First-principles data

crystal & space group & case & functional & surface energy [J/m²] \\
\hline
As1 Si1 Zr4 & #124 & (221) facet & DFT-r2SCAN & 2.08 \\